DFT results

According to PBE+D3, high quartz (SiO₂) ((0001) in-plane biaxial strain of -1.6%) (remark: doubtful) has a hole mass (harmonic mean over directions) of 2.128 m_e.
According to PET-OMat-S (machine-learned potential), GeSi3O8 (Cmmm) has a volume of 8.5 Å³/atom.
Experiment gives MnS (Fm-3m) at ambient pressure a density of 4 g/cm³ (green form). Experiment gives MnS (rock salt, Fm-3m) at ambient pressure a = 5.221 Å (299 K). According to GGA-PBE, alabandite (MnS) (at p = 12 GPa) (remark: not the ground state) has a lattice constant a of 4.820 Å, a density of 5.162 g/cm³, a mean distance to the nearest neighbour of 2.410 Å, a shortest distance from Mn to its first shell of neighbours of 2.410 Å, a longest distance from Mn to its first shell of neighbours of 2.410 Å and a change in volume of -15.05 %.
At the PET-OMAD-S (machine-learned potential) level, ordered InP₀.₆As₀.₄ (R3m) shows an elastic constant C44 of 24.28 GPa, a Poisson's ratio (Hill average) of 0.298, a Vickers hardness (empirical estimate) of 4.238 GPa, a longitudinal speed of sound in a polycrystal of 4.366 km/s, a transverse speed of sound in a polycrystal of 2.342 km/s and an elastic Debye temperature of 261.1 K.